DFT results

[GGA-PBEsol] Sr2MgO2I2 [C2/m]: avg. NN distance at the Mg site (2 neighbors) = 1.910 Å